First-principles data

We ran r2SCAN+rVV10//rev-vdW-DF2 on the reaction Al(acac)Cl2* → Al(acac)Cl* + Cl* on Al-terminated θ-CuAl2(001) (acac: acetylacetonate) (remark: this method puts whole depositions too far uphill; an adsorbate has partly split; the surface itself rearranges) and found that its reaction energy with each species adsorbed separately is -0.06 eV.

When the reaction AlBrCl* → AlBr* + Cl* on Al-terminated γ-TiAl(110) is calculated with harmonic transition-state theory on optB88-vdW//rev-vdW-DF2 (remark: the same calculation in rev-vdW-DF2 missed its lab check on barriers), the log10 k_fwd (s⁻¹) at 200 °C is 9.2, the log10 k_fwd (s⁻¹) at 300 °C is 9.8, the log10 k_fwd (s⁻¹) at 400 °C is 10.2 and the 300 °C reverse rate constant per site at unit coverages, log10(k/s⁻¹) is 11.8.

We ran r2SCAN meta-GGA on nickel incorporated on the gallium sublattice in monoclinic Ga₂O₃ (ground-state configuration in each charge state) (remark: the supercell may bias an open shell's anisotropy; not checked against measurements) and found that its slope of defect formation energy vs. (001) biaxial tensile strain, charge state -1, Fermi level at VBM is -41 meV/% and its formation energy strain slope, uniaxial tension ∥ [100], q = -1, EF − E_VBM = 0 is -12 meV/%.

When a surface Al atom (bonded to 4 O, and to F of the adsorbate; 1.1 Å below the adsorbate-free surface's top heavy atom) beside reacted HF (split into F (on Al) and H (on O)) on amorphous Al2O3 with 7.2 OH per nm² (coverage 0.90 per nm²) is calculated with r2SCAN+rVV10 (remark: one small patch, and a learned potential made the glass; the surface is metastable, as it has a lower form; other products may be lower), the minimum Al–O bond length is 1.78 Å, the maximum bond distance r_max(Al–O) is 2.01 Å and the Al–F(ads) bond length is 1.71 Å.

When the gas-phase dissociative electron attachment e⁻ + VI4 → VI3⁻ + I is calculated with CCSD(T)//ωB97X-D3(BJ) (remark: not checked against measurements; a large triples correction), the thermochemical reaction threshold ΔE(0 K) is -1.28 eV.

When free-standing 1T-SnSe₂ ML with O₂ in place of one Se atom is calculated with HSE06 hybrid DFT (remark: the same atoms are lower as another defect; one charge is never the lowest in HSE06 (negative U); such values missed their lab check), the (+2/+1) level relative to the valence band maximum is 0.41 eV, the (+2/+1) level's depth below the conduction band minimum is 1.12 eV and the CTL (+2/+1) w.r.t. vacuum is -6.17 eV.

When the gas-phase dissociative ionization e⁻ + Al(NMe2) → Al⁺ + NMe2 + 2 e⁻ is calculated with CCSD(T)//ωB97X-D3(BJ) (remark: not checked against measurements), the thermochemical reaction threshold ΔE(0 K) is 9.77 eV.

We ran r2SCAN meta-GGA on a Zn atom (bonded to 4 O; 3.69 Å from the defect) at an O vacancy (charge 0; the missing O was bonded to 1 In, 1 Ga and 1 Zn; nearest metals Ga at 1.5 Å, Zn at 1.6 Å, In at 2.2 Å, Zn at 3.3 Å and Zn at 3.4 Å) in a-In–Ga–Zn–O with cation ratio In:Ga:Zn = 2:1:2 (remark: not checked against measurements; a learned potential made the glass; with the core hole its sign may differ) and found that its Zn 1s binding energy shift in the initial-state approximation, relative to the Zn mean in the pristine film is 0.31 eV and its initial-state chemical shift of the Zn 1s XPS binding energy from the same atom's defect-free value is -0.02 eV.

We ran DFT (PBEsol) on Sn-substituted rutile TiO₂ (3 Sn_Ti per 8-f.u. cell) (one quasi-random supercell, fully relaxed lattice, C2 symmetry, parent rutile axes a ≤ b) (remark: not checked against measurements; functionals give different space groups) and found that its cell length a is 4.673 Å, its unit-cell edge length b is 4.673 Å, its c is 3.042 Å, its Vf.u. is 33.21 Å3 and its largest departure of a unit-cell angle from 90° is 0.3 deg.

When the gas-phase dissociation Mo(NMe2) → Mo + NMe2 is calculated with B2GP-PLYP-D3(BJ)//ωB97X-D3(BJ) (remark: not checked against measurements), the energy required to break the bond at T = 0 K is 2.33 eV.

When Mo_Ti at the unstable stacking fault along the 1/2[11̄0] slip path on (110) in TiN in Fm3̄m, no. 225 is calculated with PBEsol on r2SCAN geometries (remark: not checked against measurements), the segregation energy at the site closest to the fault plane (negative = bound) is -0.363 eV.

When the gas-phase ion-pair formation e⁻ + Mo(NtBu)Br → Mo(NtBu)⁺ + Br⁻ + e⁻ is calculated with r2SCAN-D4//ωB97X-D3(BJ) (remark: not checked against measurements), the thermochemical reaction threshold ΔE(0 K) is 7.06 eV.

We ran r2SCAN+rVV10 on the band of the Hf-O stretch of OH bonded to Hf (one mode per cell) at the reacting site after the step O-HfCl3* + H2O → O-HfCl2(OH)* + HCl (earlier: HfCl4 binds at O-H and loses Cl as HCl) on SiO₂(101) (α-cristobalite, 4.9 single silanols/nm²) (simulation cell of 1.6 nm²) (remark: the product may have lower forms; less sure, as it couples to atoms that were held) and found that its contribution of the assigned motion to the band is 73 %.

We ran harmonic transition-state theory on r2SCAN+rVV10//rev-vdW-DF2 on cleavage of C₂H₄* into 2 CH₂* on Si-terminated WSi₂(112) in its tetragonal phase (remark: the same calculation in rev-vdW-DF2 missed its lab check on barriers; the surface itself rearranges) and found that its 300 °C reverse rate constant per site at unit coverages, log10(k/s⁻¹) is -1.6.

When an O atom (bonded to 3 Ga and 1 Zn; 2.99 Å from the defect) at interstitial H (charge -1; as a hydroxyl; nearest metals Ga at 2.4 Å, Ga at 2.4 Å, Zn at 2.9 Å, Ga at 2.9 Å and Ga at 3.3 Å) in amorphous Ga-Zn-O with Ga:Zn = 5:1 is calculated with r2SCAN meta-GGA (remark: such values missed their lab check; a learned potential made the glass; metals trap two of the electrons, and in HSE06 such forms are almost never as stable as charge +1), the ¹⁷O quadrupole coupling constant (C_Q) is 2.61 MHz and the asymmetry ηQ of the quadrupole coupling tensor is 0.36.

We ran LDA on r2SCAN+rVV10 geometries on a freestanding (1̄01)-oriented monoclinic ZrO₂ (P21/c) thin film with a thickness of 8 cation layers (with 1 × (3 O → 2 N) substitution on each surface per 35 Å² cell) (remark: not checked against measurements) and found that its γ_surf (mean of both faces, relative to the crystal and free NH3 and H2O at 0 K) is 3.59 J/m^2, its energy with respect to the bulk monoclinic (P21/c) phase and isolated NH₃ and H₂O molecules at 0 K is 989.7 meV per cation, its substitution energy relative to the bare film per 3 O replaced with 2 N, with NH₃ as reactant and H₂O as product (negative if favourable) is 4.568 eV and its abs(E_vac(top face) − E_vac(bottom face)) is 0.01 eV.

We ran PBEsol (partly with r2SCAN force constants) + T-matrix on Ta on B's site in zinc-blende BP in F-43m (charge +2, Ta relaxed off the site) (remark: not checked against measurements; from a small supercell, whose images affect the defect strongly) and found that its resonance frequency for phonon scattering is 3.0 THz.

When a vacancy of O in HfZrO4 in Pc (polar orthorhombic phase, Hf and Zr in alternate (001) planes, charge +1, spin 1/2, on the O site with 1 Hf and 2 Zr at a mean 2.11 Å, about C1 symmetry, nucleus: Hf with 6 O at 2.03 to 2.18 Å, 3.92 Å from the atom with the most spin) is calculated with r2SCAN on HSE06 geometries, the Voronoi spin population of the atom is 0.175 electrons.

We ran rev-vdW-DF2 on Mg substituting for one Si atom at a depth of 2.6 Å in Si-terminated RhSi(011) (MnP structure) (indexed with b < a < c) and found that its Mg height above the topmost atoms of the clean surface is -2.35 Å, its distance of Mg from the ideal lattice position is 0.24 Å, its d_min(Mg–Rh) is 2.53 Å, its d_min(Mg–Si) is 2.78 Å, its Mg Bader charge is 1.49 e and its maximum host-atom displacement is 0.42 Å.

When La-substituted wurtzite Al₀.₇₅Sc₀.₂₅N (16.7% cation-site substitution) (fully relaxed, single Al₂₈Sc₁₂La₈N₄₈ SQS) is calculated with DFT-LDA, the clamped static relative permittivity perpendicular to the c axis is 13.31 and the ε∥(0) for E ∥ c at fixed strain is 16.69.

We ran r2SCAN with semicore states on an O atom (bonded to 1 In and 2 Zn at 1.87 to 2.11 Å) in amorphous In-Ga-Zn oxide (In:Ga:Zn = 1:3:6) (defect-free, quenched sample 2) (remark: such values missed their lab check; a learned potential made the glass) and found that its ¹⁷O quadrupole coupling constant (C_Q) is 3.86 MHz.

When Ti_Mo defect in a free-standing 2H-MoTe₂ monolayer is calculated with HSE06 hybrid DFT (remark: not checked against measurements), the zero-charge defect formation energy, elemental metal reservoirs hcp Ti and bcc Mo is -0.57 eV.

When an In atom (neighbours O at 2.12, 2.12, 2.34 and 2.35 Å; H at 2.42 Å; nearest metal Zn at 2.84 Å; 1.94 Å from the defect) with the most spin in its sphere at an O vacancy holding one H (charge 0; as H on metal; the missing O was bonded to 1 In and 3 Zn; nearest metals Zn at 1.7 Å, In at 1.9 Å, Zn at 2.1 Å, Zn at 2.6 Å and Zn at 3.5 Å) in a-In–Ga–Zn–O with cation ratio In:Ga:Zn = 1:1:2 is calculated with LAK on r2SCAN geometries (remark: a learned potential made the glass; it may ionize in a larger cell; this form is never the stable one in HSE06), the l = 0 component of the spin population in the atom's PAW augmentation sphere is 0.197 electrons, the p-electron spin moment of the atom within its PAW sphere is 0.081 electrons and the spin-up minus spin-down d occupation in the atom's PAW sphere is -0.004 electrons.

We ran LC-ωPBE-D3(BJ)/SMD//B3LYP-D4 on the reaction HF + Si(NH₂)₃(CH₂SiH₃) → SiH₃(CH₃) + SiF(NH₂)₃ in aqueous solution (1 M undissociated species in pure water, implicit solvent only) (remark: checked against only a few measurements; the continuum hydrates HF too weakly) and found that its Gibbs free energy of reaction at 25 °C is -141.3 kJ/mol.